K2Hf2O5 in Pnna by hybrid DFT (HSE06) -> theoretical band gap 6.14 eV
(114)-oriented ZrCu₂Si₂ surface in I4/mmm by DFT (r2SCAN) -> surface energy 1.51 J m⁻²